compound	symmetry	system	method	result
Ca2LaRuO6	R-3	-	PBE	largest single-site spin moment (m_max) 1.559 μB
CdZn4S4Se	R3m	+1.5% biaxial strain in the (0001) plane	PBE	m_h* (harmonic average over directions) 0.342 m_e
NbMoPt2	Pm	ε_biax = +1% in the (001) plane	MACE-MPA-0 (machine-learned potential)	E_strained − E_unstrained 3.087 meV atom⁻¹; average in-plane stress (tensile positive) 3.051 GPa
LaYAl2O6	R32	-0.5% biaxial strain in the (0001) plane	LDA	theoretical lowest direct bandgap 4.526 eV